DFT results

## SrBiVO5 in P-1, at 300 K
r2SCAN meta-GGA results
lattice thermal conductivity within one 100 nm grain (a): 2.0 W/(m K)
lattice thermal conductivity within one 100 nm grain (b): 1.7 W/(m K)
lattice thermal conductivity within one 100 nm grain (c): 2.2 W/(m K)